{"formula": "a-HfO2 (6.7 OH/nm²)", "case": "C atom (bonded to 2 H and 2 C; one of 2 alike) of intact adsorbed butanal, areal coverage of 0.84 per square nanometer", "xc": "PBEsol ΔSCF on r2SCAN+rVV10 geometries", "remark": "not checked against measurements; one small patch, and a learned potential made the glass; a bond of the surface opens", "core-level C 1s binding-energy shift (relative to C bonded to 2 H and 2 C in gaseous butanal, 1.52 and 1.52 Å from its heavy neighbours) [eV]": -1.50}
{"formula": "substitutional Cl at the Ni site 2.1 Å below the Al/Ni-terminated NiAl(110) surface", "xc": "BEEF-vdW on rescaled rev-vdW-DF2 geometries", "remark": "the same calculation in rev-vdW-DF2 missed its lab check on pure metals", "formation energy of substitutional Cl on the Ni site, with μ_Cl from gas-phase HCl − ½ H2 and μ_Ni from ferromagnetic bulk Ni [eV]": 3.80, "E_segr from a like site at 4.2 Å depth to this site (negative if exothermic) [eV]": -0.57}
{"formula": "Rh (rhodium)", "sg": "Fm-3m", "case": "freestanding [110]-oriented nanowire, 0.63 nm in diameter,, 6 atoms per period", "xc": "RPBE on rescaled r2SCAN geometries", "remark": "functionals differ widely on its moments", "electronic density of states at the Fermi energy, N(E_F) [states/(eV atom)]": 2.26}
{"formula": "titanium cluster (n = 4) on a bare TiC(100) substrate", "case": "most stable flat-lying geometry", "xc": "r2SCAN+rVV10", "minimum intra-cluster Ti-Ti bond length [Å]": 2.62, "shortest bond length to surface C [Å]": 2.06, "sum of the Bader charges of the cluster atoms [e]": 3.09, "net spin magnetization of the cluster by Hirshfeld partitioning [μ_B]": 1.7, "binding energy of the cluster to the surface, relative to the free cluster in the same frozen geometry (positive if bound) [eV]": 11.06}
{"formula": "loss of one O atom from adsorbed MoO2I2 to the surface, forming MoOI2* and O*, on Si-terminated Mo5Si3(110)", "xc": "r2SCAN+rVV10//rev-vdW-DF2", "remark": "the same calculation in rev-vdW-DF2 missed its lab check; it probably has a faster way to split", "activation barrier relative to the adsorbed reactant [eV]": 0.28, "E_a,app (from the gas-phase reactant) [eV]": -3.46}
{"formula": "4H-silicon carbide", "case": "vacancy–vacancy complex (V_C–V_C), on two quasi-cubic C lattice sites, total spin moment 0 μB in the 0 charge state and 1 μB in the -1 charge state", "xc": "HISS", "remark": "such values missed their lab check", "vertical emission energy for radiative electron capture at charge state 0 [eV]": 0.46, "vertical electron photoionization energy of the defect in charge state -1 [eV]": 1.50, "vertical emission energy for radiative hole capture at charge state -1 [eV]": 2.18, "vertical photoionisation energy for hole release from charge state 0 [eV]": 3.22}
{"formula": "cation-codoped polar orthorhombic Hf0.5Zr0.5O2 containing Gd (3.12% of cation sites) and Ta (3.12% of cation sites)", "case": "zero stress, single Hf15Zr15GdTaO64 SQS, homogeneous polarization switching via Pbcm, O ions crossing the cation planes", "xc": "r2SCAN meta-GGA", "remark": "not checked against measurements", "ΔE_sw (switching barrier) [meV per formula unit]": 159.0, "energy of the switched state referenced to the as-built state, dopants staying on the same sites [meV per formula unit]": 0.9, "spontaneous polarisation along c, taken as half the switched charge [μC cm⁻²]": 68.7}
{"formula": "gas-phase DEA channel Rh(CO)(N2) + e⁻ → Rh(CO)⁻ + N2", "xc": "r2SCAN-D4//ωB97X-D3(BJ)", "remark": "not checked against measurements", "thermodynamic threshold energy at 0 K [eV]": -0.41}
{"formula": "fcc Ir(111) / 1 atomic plane of hcp Ti(0001) / fcc Ir(111) junction", "case": "bottom-to-top order, 16:13:16 commensurate interface supercell (surface cells per layer), max. strain 1.8%, layer-to-layer twist of close-packed rows 14°, then 14°, top electrode twinned with respect to the bottom one", "xc": "PBEsol + Landauer transport", "remark": "the same calculation in r2SCAN missed its lab check on sharp joins of pure metals; an idealized interface; a layer is distorted or partly rebuilt", "AR [fΩ m²]": 0.920, "mean electron reflectivity [%]": 63.8, "Landauer G/A [×10¹⁵ S/m²]": 0.6940}
{"formula": "atomic Br adsorbed on N-terminated ε-TaN(10-11)", "xc": "rev-vdW-DF2", "remark": "this method missed its lab check", "adsorption energy E_ads (negative = bound) [eV]": -4.30, "formation energy relative to HBr(g) and H2(g) [eV]": -2.61}
{"formula": "a-SiO2 (4.1 OH/nm²)", "case": "Mo(CO)6 adsorbed on a full inhibitor layer of butyltrihydroxysilane (bound by Si(nBu)(OH)3 + H* → SiC4H11O2* + H2O; 2.8 per nm²), less one molecule per cell,, surface cell area 1.45 nm²", "xc": "transition-state theory on r2SCAN+rVV10", "remark": "not checked against measurements; one patch of a glass that a learned potential made; the slab has a lower form; with estimated vibrations", "Arrhenius E_a for molecular desorption at 250 °C [eV]": 0.68, "log10(A_des / s⁻¹) for molecular desorption at 250 °C": 16.4, "log10 of the molecular desorption rate constant in s⁻¹ at 150 °C": 8.3, "log10 of the molecular desorption rate constant in s⁻¹ at 250 °C": 9.9, "log10 of the molecular desorption rate constant in s⁻¹ at 350 °C": 10.9}
{"formula": "Si (silicon)", "case": "N in an interstitial position, charge 0, spin 1/2, about Cs symmetry, nucleus: Si with 4 Si at 2.29 to 2.36 Å, 2.29 Å from the atom with the most spin, mean of 2 alike", "xc": "DD-PBE0 on HSE06 geometries", "remark": "the isotropic part lacks core polarization", "²⁹Si a_iso [MHz]": -13.6, "²⁹Si dipolar hyperfine coupling T (A∥ = a_iso + 2T) [MHz]": -1.48}
{"formula": "isolated slab with 6 metal-atom layers built from bulk antipolar Pbca ZrO2 in the (100) orientation", "case": "indexed with a = 10.1 Å, b = 5.3 Å, c = 5.1 Å, coverage of 4 H2O per 27 Å² on each surface", "xc": "PBEsol on r2SCAN+rVV10 geometries", "remark": "the same calculation in r2SCAN+rVV10 missed its lab check", "surface energy per unit area (mean of both faces, relative to the crystal and free H2O at 0 K) [J m-2]": -1.0, "reaction energy per H2O taken up by the bare film (negative if exothermic) [eV]": -1.157}
{"formula": "subsurface O_i in MoSi2(112) (tetragonal, Si termination)", "case": "4 O adatoms per cell (4.8 nm⁻²), the most weakly bound one moved to its preferred subsurface site no deeper than 2.15 Å while the rest remain adsorbed", "xc": "rev-vdW-DF2", "frequency ν of the softest of the three localized O modes with the host held fixed [cm⁻¹]": 367, "intermediate frequency among the three frozen-host vibrational modes of the oxygen atom [cm⁻¹]": 481, "highest of the three vibrational frequencies of O (host atoms fixed) [cm⁻¹]": 626}
{"formula": "bare Ru(0001) surface", "case": "reaction Ru(EtCp)2 → C14H17Ru* + H* (by C-H scission; Ru(EtCp)2 = bis(ethylcyclopentadienyl)ruthenium) at a full inhibitor layer of pentanenitrile (bound by BuCN → C5H8N* + ½ H2; 2.5 per nm²), in-plane cell area 1.57 nm², pressure of the gas 10 Pa", "xc": "transition-state theory on r2SCAN+rVV10", "remark": "not checked against measurements; an unconfirmed saddle; with estimated vibrations", "Arrhenius activation energy at 250 °C, relative to the adsorbed state [eV]": 0.62, "log10(ν / s⁻¹) of the reaction out of the adsorbed state at 250 °C": 12.8, "log10 of the rate constant from the adsorbed state in s⁻¹ at 250 °C": 6.8, "log10 of the back-reaction rate constant in s⁻¹ at 250 °C": 9.7, "log10 of the fraction of impinging molecules that react at 250 °C": -3.3}
{"formula": "Ta at the coincidence interface of Mo(110) with Ta-terminated WC-type TaN(0001)", "case": "one solute atom per 1.05 nm², matched at 15:14 surface cells, rotated by 0.4°, TaN strained by 1.4% and -0.7%", "xc": "r2SCAN meta-GGA", "remark": "not checked against measurements; an idealized interface, with no sites tried inside the TaN; the host has moments that may be an artifact", "surface segregation energy, substitutional solute in bulk Mo to the Mo fracture surface, negative if bound [eV]": 0.00}